Compound; Case; Theory; Remark; Desorption energy of the gaseous product [eV]
F/α-cristobalite SiO2(101) at a coverage of 4.9 nm⁻²; etch step (*O)3SiF + HF(g) + HF(g) → (*O)2SiF2 + *OH + HF(g) (HF breaking the Si-O back bond, with a second HF as the proton's relay), A_cell = 1.63 nm²; HSE06-D3(BJ)//r2SCAN+rVV10 with a CCSD(T) cluster correction; "not checked against measurements; a better way to the gas may need less"; 0.29